First-principles data

- YScPt2Sb2 (Pm): DFT (r2SCAN) electron mass (along b) 0.84 m_e, electron mass (at 3° from a) 0.88 m_e, electron mass (at 3° from the normal to the ab plane) 1.0 m_e
- NaTlGeF6 (P312): DFT (r2SCAN) electron mass (in the ab plane) 0.73 m_e, electron mass (along c) 0.55 m_e
- MnNiAc2O6 (C2/m): r²SCAN+U electron mass (along b) 0.76 m_e, electron mass (at 2° from c) 0.78 m_e, electron mass (at 2° from the normal to the bc plane) 0.87 m_e
- titanite-type TaAlCaO5: DFT (r2SCAN) electron mass (at 12° from c) 0.53 m_e, electron mass (at 12° from the normal to the bc plane) 2.4 m_e, electron mass (along b) 3.5 m_e
- MnLuTlSe3 (Cmcm): r²SCAN+rVV10 electron mass (along c) 0.91 m_e, electron mass (along b) 2.4 m_e, electron mass (along a) 3.1 m_e
- PuPd2O6 (P-31m): DFT (r2SCAN) electron mass (in the ab plane) 8.3 m_e, electron mass (along c) 29 m_e
- PuPmK2Te4 (P2/m): r²SCAN+rVV10 electron mass (at 5° from a) 4.6 m_e, electron mass (along b) 23 m_e, electron mass (at 5° from the normal to the ab plane) 34 m_e
- FeCe4O10 (P2/c): r²SCAN+U electron mass (along c) 1.1 m_e, electron mass (along b) 1.4 m_e
- WYN3 (Ama2): DFT (r2SCAN) electron mass (along a) 0.53 m_e, electron mass (along c) 0.65 m_e
- Na2Ag3F8 (P-1): DFT (r2SCAN) electron mass (at 19° from b) 4.6 m_e, electron mass (at 18° from [11−1]) 13 m_e
- Li8N2Te (I41md): DFT (r2SCAN) electron mass (in the ab plane) 0.42 m_e, electron mass (along c) 1.2 m_e
- VGa2FeO6 (C2/c): r²SCAN+U electron mass (along c) 2.1 m_e, electron mass (along b) 30 m_e
- C7H5N3S2 (P21/c): r²SCAN+rVV10 electron mass (at 5° from [10−1]) 1.6 m_e, electron mass (along b) 4.3 m_e, electron mass (at 4° from [101]) 4.7 m_e
- K4Tb3YS8 (R-3m): r²SCAN+rVV10 electron mass (in the ab plane) 0.51 m_e, electron mass (along c) 0.73 m_e
- GaCe2LiS5 (Cmc21): DFT (r2SCAN) electron mass (along a) 0.47 m_e, electron mass (along c) 1.6 m_e, electron mass (along b) 2.7 m_e
- KGe2Cl5 (I4/mcm): r²SCAN+rVV10 electron mass (in the ab plane) 0.31 m_e